DFT results

r²SCAN gives a pair made of H at an interstitial site and a F dopant on an O site (H(i)–F(O)) in monoclinic hafnia (O site type: 3 × Hf at mean 2.08 Å, spin polarization 1 μB at q = +1 and 0 μB at q = 0, metastable minimum used for q = 0) (remark: one charge is never the lowest (negative U)) a generalized coordinate change ΔQ, charge states +1/0 of 1.75 amu^½ Å and a max. atomic displacement, +1/0 of 0.11 Å.